{"formula": "Sn8SSe3Te4", "sg": "C2/m", "xc": "PET-MAD-S 1.6 (machine-learned potential)", "shear modulus (Hill average) [GPa]": 22.69, "Young's modulus (Hill average) [GPa]": 57.86}
{"formula": "trigonal Sn₂PdAu", "sg": "P3̄1m", "xc": "MACE-MPA-0 (machine-learned potential)", "shear modulus (Hill average) [GPa]": 21.31, "Young's modulus (Hill average) [GPa]": 58.81, "elastic constant C11 [GPa]": 101.5, "elastic constant C12 [GPa]": 79.35, "elastic constant C13 [GPa]": 54.31, "elastic constant C33 [GPa]": 158.7}
{"formula": "trigonal Ni₂EuKAs₂", "sg": "P3̄m1", "xc": "PET-OMat-S (machine-learned potential)", "shear modulus (Hill average) [GPa]": 21.42, "Young's modulus (Hill average) [GPa]": 56.07, "elastic constant C11 [GPa]": 107.8, "elastic constant C12 [GPa]": 68.12, "elastic constant C13 [GPa]": 18.02, "elastic constant C33 [GPa]": 59.17}
{"formula": "cubic Al₃ScN₄", "sg": "Pm3̄m", "xc": "PET-OMAD-S (machine-learned potential)", "shear modulus (Hill average) [GPa]": 196.8, "Young's modulus (Hill average) [GPa]": 467.0, "elastic constant C11 [GPa]": 442.8, "elastic constant C12 [GPa]": 151.2, "elastic constant C44 [GPa]": 240.5, "Poisson's ratio (Hill average)": 0.187}
{"formula": "tetragonal AlGa₂As₃", "sg": "I4̄m2", "xc": "PET-OMAD-S+D3(BJ) (machine-learned potential)", "shear modulus (Hill average) [GPa]": 37.02, "Young's modulus (Hill average) [GPa]": 94.43, "Poisson's ratio (Hill average)": 0.276, "Vickers hardness (empirical estimate) [GPa]": 5.590, "longitudinal speed of sound in a polycrystal [km/s]": 4.938, "transverse speed of sound in a polycrystal [km/s]": 2.749}
{"formula": "orthorhombic NbHfGe₄", "sg": "F222", "xc": "PET-MAD-S 1.6 (machine-learned potential)", "shear modulus (Hill average) [GPa]": 92.56, "Young's modulus (Hill average) [GPa]": 222.4, "Poisson's ratio (Hill average)": 0.201, "longitudinal speed of sound in a polycrystal [km/s]": 5.168, "transverse speed of sound in a polycrystal [km/s]": 3.160, "elastic Debye temperature [K]": 405.8}
{"formula": "monoclinic ZrSi₅Ge₆", "sg": "Cm", "xc": "SevenNet-l3i5 (machine-learned potential)", "shear modulus (Hill average) [GPa]": 25.01, "Young's modulus (Hill average) [GPa]": 66.61, "Poisson's ratio (Hill average)": 0.332, "longitudinal speed of sound in a polycrystal [km/s]": 4.822, "transverse speed of sound in a polycrystal [km/s]": 2.421, "elastic Debye temperature [K]": 290.1}
{"formula": "Zr3CN2", "sg": "C2/m", "xc": "PET-OMat-S (machine-learned potential)", "shear modulus (Hill average) [GPa]": 150.4, "Young's modulus (Hill average) [GPa]": 371.7, "Poisson's ratio (Hill average)": 0.236, "longitudinal speed of sound in a polycrystal [km/s]": 7.894, "transverse speed of sound in a polycrystal [km/s]": 4.643, "elastic Debye temperature [K]": 661.1}